Formula  Symmetry  Method  DOS near E<sub>F</sub> (about ±0.4 eV) [states/eV per atom]
LaCu7O12  Im-3  PBEsol  0.464
TiTa<sub>2</sub>VC<sub>3</sub>  R3m  r2SCAN  0.528